Computed values

binary-encounter-Bethe (BEB) theory on Hartree-Fock orbitals with an ωB97M-V threshold predicts that gaseous Al(iBu)2 (name: diisobutylaluminium) (remark: this method missed its lab check) has a peak total electron-impact ionisation cross-section of 25.0 Å².

RPBE at r2SCAN's lattice predicts that N on the O site paired with Na on the Mg site in MgO (magnesium oxide) [Fm-3m] (charge +4, Cs symmetry, local vibrational mode: the 2nd highest of 3) (remark: its lab check passed, but had no case like this) has a harmonic vibrational wavenumber of 760 cm⁻¹.